{"formula": "InGa₂BAs₄", "sg": "Cm", "xc": "DFT-r2SCAN", "average nearest-neighbor distance for arsenic atoms [angstrom]": 2.227}